Calculated properties

K<sub>3</sub>Y(BO<sub>3</sub>)<sub>2</sub>(201) surface (Pnnm, orthorhombic); DFT (r2SCAN); surface energy per unit area 0.7 J/m^2
Zr<sub>2</sub>Ir(332) surface (I4/mcm, tetragonal); DFT (r2SCAN); surface energy per unit area 1.9 J/m^2
Cd<sub>2</sub>Si<sub>2</sub>AsP<sub>3</sub>(11-1) surface (C2, monoclinic); DFT (r2SCAN); surface energy per unit area 0.8 J/m^2
A15 Nb<sub>3</sub>Te(211) surface; DFT (r2SCAN); surface energy per unit area 1.8 J/m^2
Ti<sub>6</sub>Si<sub>2</sub>B(20-21) surface (P-62m, hexagonal); DFT (r2SCAN); surface energy per unit area 2.4 J/m^2
Tl<sub>3</sub>AsS<sub>3</sub>(100) surface (Cm, monoclinic); r2SCAN+rVV10; surface energy per unit area 0.3 J/m^2
ordered Mg<sub>0.75</sub>Cd<sub>0.25</sub>Se(210) surface (Pmn2<sub>1</sub>, orthorhombic); r2SCAN+rVV10; surface energy per unit area 0.6 J/m^2
MnFe<sub>4</sub>(011) surface (Fmmm, orthorhombic); DFT (r2SCAN); surface energy per unit area 2.2 J/m^2
iron germanide(100) surface (C2/m, monoclinic); DFT (r2SCAN); surface energy per unit area 1.2 J/m^2
SrCd<sub>2</sub>P<sub>2</sub>(10-12) surface (P-3m1, trigonal); DFT (r2SCAN); surface energy per unit area 0.7 J/m^2
Ca2LaRuO6 (11-3) surface (Pc, no. 7); DFT (r2SCAN); surface energy per unit area 1.2 J/m^2
MnCoAs(100) surface (Pnma, orthorhombic); DFT (r2SCAN); surface energy per unit area 1.1 J/m^2